First-principles data

formula & system & method & remark & result \\
\hline
EtSH adsorbed on fluorinated anatase TiO2(101), with 5.2 terminal F and 5.2 bridging F per nm² & coverage 0.86 per nm², intact & rev-vdW-DF2//r2SCAN+rVV10 & not checked against measurements; the gap nearly closes, so it's sensitive to the cell and method & E$_{slab}$+ads − E$_{slab}$ − E$_{ads}$,free -0.36 eV \\
octafluorocyclobutane adsorbed on amorphous Al2O3 with 7.2 OH per nm² & coverage 0.90 per nm², intact & ωB97M-V//r2SCAN+rVV10 & not checked against measurements; one small patch, and a learned potential made the glass; the surface is metastable, as it has a lower form; a bond of the surface opens & E$_{slab}$+ads − E$_{slab}$ − E$_{ads}$,free -0.76 eV \\
MoO$_2$I$_2$/Mo(321) adsorption system & - & optB88-vdW//rev-vdW-DF2 & the same calculation in rev-vdW-DF2 missed its lab check & chemisorption or physisorption energy (negative if bound) -6.90 eV; E$_f$ (vs. Mo(s), HI(g), H$_2$O(g), H$_2$(g)) -7.81 eV \\
SiH$_2$Cl$_2$ on N(CH$_3$)$_2$-covered C54 TiSi$_2$(111) (Si-terminated, initially 3.7 N(CH$_3$)$_2$/nm²) & 1.36 nm² cell & RPBE//rev-vdW-DF2 & the same calculation in rev-vdW-DF2 missed its lab check on clean surfaces; an adsorbed state may be short-lived; it may split as it lands & chemisorption or physisorption energy (negative if bound) 0.17 eV \\
SiH(NMe2)3 adsorbed on bare amorphous InGaZnO4 & coverage 0.86 per nm², intact & RPBE-D3//r2SCAN+rVV10 & not checked against measurements; one small patch, and a learned potential made the glass; at best metastable, as a reacted form is lower in r2SCAN+rVV10; a bond of the surface opens & E$_{slab}$+ads − E$_{slab}$ − E$_{ads}$,free -2.22 eV \\
Ru(EtCp)2 adsorbed on a free monolayer of h-BN & coverage 0.74 per nm², intact & ωB97M-V//r2SCAN+rVV10 & not checked against measurements & E$_{slab}$+ads − E$_{slab}$ − E$_{ads}$,free -0.81 eV \\
SiH$_2$Cl$_2$/Cu(111) adsorption system & - & optB88-vdW//rev-vdW-DF2 & the same calculation in rev-vdW-DF2 missed its lab check & chemisorption or physisorption energy (negative if bound) -0.36 eV; formation energy taking HCl(g), SiH$_4$(g) and H$_2$(g) as reference states -2.00 eV \\
Hf(NMe2)4 adsorbed on hydroxylated bixbyite In2O3(111), with 3.4 bridging OH per nm² & coverage 0.56 per nm², intact & ωB97M-V//r2SCAN+rVV10 & not checked against measurements; at best metastable, as a reacted form is lower in r2SCAN+rVV10; a bond of the surface opens & E$_{slab}$+ads − E$_{slab}$ − E$_{ads}$,free -2.58 eV \\
atomic Cl on the mono-H Ge(100) 2×1 dimer surface & coverage 0.78 per nm² & rev-vdW-DF2//r2SCAN+rVV10 & not checked against measurements; a self-trapped state could be lower; the gap nearly closes, so it's sensitive to the cell and method & E$_{slab}$+ads − E$_{slab}$ − E$_{ads}$,free -2.01 eV; adsorption energy with respect to 1/2 Cl$_2$(g) -0.60 eV \\
Ni(111) with adsorbed AlCl3 and no other surface species or termination layer & coverage 1.20 per nm², intact & r2SCAN+rVV10 & this method missed its lab check; counts from the monomer, though the vapour can be largely dimers; at best metastable, as a reacted form is lower in r2SCAN+rVV10 & E$_{slab}$+ads − E$_{slab}$ − E$_{ads}$,free -2.21 eV \\
benzotriazole adsorbed on amorphous SiO2 with 4.1 Si-CH3 per nm² & coverage 0.69 per nm², intact & RPBE-D3//r2SCAN+rVV10 & not checked against measurements; one small patch, and a learned potential made the glass & E$_{slab}$+ads − E$_{slab}$ − E$_{ads}$,free -0.74 eV \\
adsorbed C$_2$H$_2$ on the Ni-terminated (100) surface of δ-Ni$_2$Si (axis convention b < a < c) & - & optB88-vdW//rev-vdW-DF2 & the same calculation in rev-vdW-DF2 missed its lab check & chemisorption or physisorption energy (negative if bound) -1.97 eV; formation energy with CH$_4$(g) and H$_2$(g) as reference states 2.46 eV \\
3-hexyne adsorbed on β-Si3N4(0001) with 6.0 NH2 and 6.0 NH per nm² & coverage 0.67 per nm², intact & HSE06-D3//r2SCAN+rVV10 & not checked against measurements & E$_{slab}$+ads − E$_{slab}$ − E$_{ads}$,free -0.57 eV \\
C$_6$H$_6$/Ir(111) adsorption system & - & RPBE//rev-vdW-DF2 & the same calculation in rev-vdW-DF2 missed its lab check & chemisorption or physisorption energy (negative if bound) -0.50 eV; formation energy with CH$_4$(g) and H$_2$(g) as reference states 6.50 eV \\
PH$_3$ on hydroxylated β-Ga$_2$O$_3$(010) with 5.8 μ1-OH and 5.8 bridging OH per nm² & coverage 0.73 per nm², intact & HSE06-D3//r2SCAN+rVV10 & not checked against measurements & E$_{slab}$+ads − E$_{slab}$ − E$_{ads}$,free -0.50 eV \\
Al(N(CH$_3$)$_2$)2Br on Al-terminated Al$_3$Ti(110) & - & RPBE//rev-vdW-DF2 & the same calculation in rev-vdW-DF2 missed its lab check & chemisorption or physisorption energy (negative if bound) -1.32 eV; energy of formation from Al(s), HBr(g), CH$_4$(g), NH$_3$(g) and H$_2$(g) 1.88 eV \\